Computed values

| Crystal | Symmetry | Case | Theory | Remark | Highest-frequency Γ mode without LO–TO splitting [cm-1] |
|---|---|---|---|---|---|
| ScPt<sub>2</sub>Ag | P4/mmm | - | GGA-PBEsol | without LO-TO splitting | 254 |
| Sb4Se3 | Pnma | at 2 GPa | rVV10 | without LO-TO splitting | 189 |
| VW<sub>2</sub> | C2/m | - | SevenNet-0 (machine-learned potential) | without LO-TO splitting | 214 |
| Sn<sub>2</sub>PbSi | I-42d | -1% uniaxial strain along [110] | r²SCAN | without LO-TO splitting | 327 |
| Ag<sub>4</sub>Zn<sub>2</sub>InGa | Cmmm | +1.5% uniaxial strain along [001] | HSE | without LO-TO splitting | 163 |
| MgAu2F8 | C2/m | -3% biaxial strain in the (001) plane | rVV10 | without LO-TO splitting | 607 |
| Ag3HF2 | P-3m1 | - | PET-MAD-S 1.6 (machine-learned potential) | without LO-TO splitting | 464 |
| PbSiO<sub>3</sub> | Pm-3m | - | HSE | without LO-TO splitting | 570 |